Crystal; Functional; Result
Ru (10-13) grain boundary with substitutional S at the tight site; PET-MAD (a learned potential); "grain boundary segregation energy per defect -0.23 eV; excess volume 0.655 Å"
Σ9(114) copper grain boundary with one silicon atom in interstice 1 and another replacing the host atom at the small-volume site; PET-MAD (a learned potential); "grain boundary segregation energy per defect 0.481 eV; specific grain-boundary energy 1.25 J/m²; excess volume 1.16 Å"
Si hopping along C(for Si²⁺)-O-Ge(for Si³⁺) at a Si(111)/SiO2 interface, model A (across 12: Si-O-Si 135°); HSE06 (CP2K, on relaxed structures, test path: True); "formation energy with respect to the atom in crystalline silicon 0.882 eV; energy barrier for the hop 2.54 eV"
adsorbed oxygen on a single-layer Al skin on Re(0001); PET-MAD (a learned potential); "Ead of O at 1/4 ML coverage -5.48 eV; adsorption energy of oxygen on increasing the coverage from 1/4 to 1/2 ML -5.17 eV; incremental adsorption energy of O from 1/2 to 1 ML coverage -6.14 eV; perpendicular O vibrational frequency at 1/4 ML 386 cm^-1"
Sb-for-Ge substitution in the amorphous layer of the Ti0.50(Si,Ge)0.50/Si0.5Ge0.5 junction (wide sample 8, site 4, local environment: 1 Ti, 3 Ge, 1 Si); PET-MAD (a learned potential, unrelaxed); segregation energy relative to the bulk -1.12 eV
gallium diffusion via Si⁰–Si²⁺–O at the -7.0% strained Si(111)/SiO2 interface (model A, entry 70, d(Si–Si) = 2.31 Å, ∠Si–O–Si = 148°); PET-MAD (a learned potential); "formation energy with respect to the atom in crystalline silicon 1.77 eV; energy difference for the hop (final minus initial) 1.03 eV"
O2 on a Ti monolayer on Ir(111) with 1/4 ML of preadsorbed O; PET-MAD (a learned potential); "O2 dissociation barrier height 0.00 eV; dissociative adsorption energy of O2 -12.7 eV"
As jump along Ge-O-Si(IV), with Ge substituted for Si(III), across Si-O-Si linkage no. 25 (142°) in model A of the Si(111)–SiO2 interface at a strain of -8.0%; PET-MAD (a learned potential); "formation energy with respect to the atom in crystalline silicon 2.81 eV; energy difference for the hop (final minus initial) 1.33 eV"
Sn_Si in the film at the a-Ti0.33Si0.67/Si interface (sample 3, site 1, neighbors: 4 Si); a tunnelling model on r2SCAN (VASP, relaxed); log₁₀ of contact resistivity ρc in Ω-cm² -9.01
substitutional Se on Ge site 3 (1 Ti and 4 Ge neighbors) in layer 2 of the a-Ti0.50Ge0.50/Ge interface (sample 1); a tunnelling model on HSE06+SOC; log₁₀ of contact resistivity ρc in Ω-cm² -9.40
Se for Si in plane 5 (site 1, with 1 Ge and 3 Si as neighbours) at a contact of amorphous Ti0.33(Si,Ge)0.67 on Si0.5Ge0.5, sample 4; r2SCAN (VASP, relaxed, k points: 6); "segregation energy relative to the bulk -0.254 eV; electron SBH shift -0.562 eV; dopant-induced volume change 5.01 Å³"
a Σ17(530) grain boundary in Mo, second form, with B in hole 1 and B in hole 2; PET-MAD (a learned potential); "grain boundary segregation energy per defect -2.78 eV; specific grain-boundary energy -1.12 J/m²; excess volume 0.480 Å"
Σ13(320) grain boundary in Mo, second form, with S in hole 1 and its roomy atom taken out and S for its tight atom; PET-MAD (a learned potential); "grain boundary segregation energy per defect -1.66 eV; excess volume 1.21 Å"
O adsorbed on a Nb/W/Nb(110) sandwich structure strained by +2%; PET-MAD (a learned potential); "Ead of O at 1/4 ML coverage -5.67 eV; adsorption energy of oxygen on increasing the coverage from 1/4 to 1/2 ML -5.61 eV; incremental adsorption energy of O from 1/2 to 1 ML coverage -5.07 eV; perpendicular O vibrational frequency at 1/4 ML 472 cm^-1"
Si-site phosphorus dopant surrounded by 8 Ti and 1 Ge within amorphous Ti0.62(Si,Ge)0.38 in contact with Si0.5Ge0.5 (site 5, sample 1); r2SCAN (VASP, relaxed); "segregation energy relative to the bulk -1.58 eV; electron SBH shift -0.0153 eV; dopant-induced volume change -0.546 Å³"
atom of phosphorus migrating across linkage 14 (Si²⁺-O-Si⁴⁺, bond angle of 143 degrees) in model B of the interface between Si(001) and SiO2; PET-MAD (a learned potential); "formation energy with respect to the atom in crystalline silicon 3.46 eV; energy barrier for the hop 1.24 eV"
a Σ9(114) grain boundary in Mo, second form, with O in hole 1; PET-MAD (a learned potential); "grain boundary segregation energy per defect -2.14 eV; specific grain-boundary energy 0.571 J/m²; excess volume 0.510 Å"
O adsorbed on a Ru/Rh/Ru(0001) sandwich structure strained by +2%; the mean of r2SCAN and BEEF-vdW; "Ead of O at 1/4 ML coverage -2.98 eV; adsorption energy of oxygen on increasing the coverage from 1/4 to 1/2 ML -2.51 eV; incremental adsorption energy of O from 1/2 to 1 ML coverage -1.90 eV; work function change at 1/4 ML 0.21 eV; perpendicular O vibrational frequency at 1/4 ML 446 cm^-1; energy cost of switching the first and second atomic layers with O on the surface 0.039 eV/atom"
substitutional In on Si site 4 (1 Ti and 4 Si neighbors) in layer 3 of the a-Ti0.50Si0.50/Si interface (sample 11); r2SCAN (VASP, relaxed, spin orbit: False); "segregation energy relative to the bulk -1.06 eV; electron SBH shift 0.123 eV; dopant-induced volume change -0.487 Å³"
O/Li(1 ML)/Au(111) (ε = +8%); PET-MAD (a learned potential); "Ead of O at 1/4 ML coverage -4.39 eV; adsorption energy of oxygen on increasing the coverage from 1/4 to 1/2 ML -3.53 eV; incremental adsorption energy of O from 1/2 to 1 ML coverage -2.23 eV; perpendicular O vibrational frequency at 1/4 ML 235 cm^-1"
Σ13(510) grain boundary in Cu with S in hole 1 and O in hole 3 and its roomy atom taken out and its tight atom taken out; PET-MAD (a learned potential); "grain boundary segregation energy per defect -0.943 eV; excess volume 1.28 Å"
a Σ5(310) grain boundary in Rh with F in hole 1; PET-MAD (a learned potential); "grain boundary segregation energy per defect -1.36 eV; excess volume 0.686 Å"
a Σ3(111) grain boundary in Cu with B for its tight atom; r2SCAN (our DFT code, relaxing); "grain boundary segregation energy per defect -0.255 eV; specific grain-boundary energy -0.72 J/m²; excess volume 1.16 Å; specific resistance 0.5226 fΩ m²"
F(HO)(H3C)Si-CF3 splitting off CF2; CCSD(T) at the basis limit; "activation energy 1.344 eV; ΔE_rxn 0.458 eV"
a Σ5(310) grain boundary in Cu with S for its tight atom; PET-MAD (a learned potential); "grain boundary segregation energy per defect -0.837 eV; excess volume 0.926 Å"
Pb hopping along Ge(for Si⁰)-Si¹⁺-CH2(for O) at a Si(110)/SiO2 interface, model C (entry 45: Si-Si 2.39 Å, Si-O-Si 141°) at +3.2% strain; PET-MAD (a learned potential); "formation energy with respect to the atom in crystalline silicon 2.50 eV; energy difference for the hop (final minus initial) -1.21 eV"
Σ11(113) CSL boundary in Cu with O occupying interstice 1 in a 2-fold enlarged cell; r²SCAN; "grain boundary segregation energy per defect -0.659 eV; specific grain-boundary energy -0.142 J/m²; excess volume 0.426 Å"
oxygen on V(110), after 3 L of O2 at 250 K; kinetic Monte Carlo on PET-MAD (a learned potential); atomic oxygen coverage Θ 0.58 ML
a Σ7(123) grain boundary in Cu with C in hole 1 and C for its tight atom; PET-MAD (a learned potential); "grain boundary segregation energy per defect -1.04 eV; specific grain-boundary energy -0.476 J/m²; excess volume 0.745 Å"
Be hopping along O-Si⁴⁺-O in amorphous SiO2, model A (around 80: Si-O-Si 138° and 171°) at -4.0% strain; PET-MAD (a learned potential); "formation energy with respect to the atom in crystalline silicon 0.879 eV; energy difference for the hop (final minus initial) 0.145 eV"
O/Rh(1 ML)/Ir(111) (10 L O2 dosed at 450 K); PET-MAD (a learned potential); "E_ads of the last O atoms -2.04 eV; mean ΔE_ads per adsorbed O atom -2.52 eV"
Si hopping along Si³⁺-NH(for O)-Si⁴⁺ at a Si(110)/SiO2 interface, model D (across 3: Si-O-Si 125°) at +2.0% strain; HSE06; "energy difference for the hop (final minus initial) 0.613 eV; energy barrier for the hop 1.76 eV"